Calculated properties

As measured, MnS2 (Pa-3) has a bulk modulus of 76 GPa (hauerite, powder, isothermal, static compression). According to r²SCAN, hauerite (MnS2) [#205] has a bulk modulus B_0 of 66 GPa.
At the r²SCAN level, intermetallic MnCo7 [#229] shows a bulk modulus B_0 of 192 GPa.
According to r²SCAN, the lanthanum nickel nitride La2NiN2 [#139] has a bulk modulus B_0 of 118 GPa.
At the r2SCAN+rVV10 level, the lanthanum indium bismuth antimonide LaInBiSb [#12] shows a bulk modulus B_0 of 55 GPa.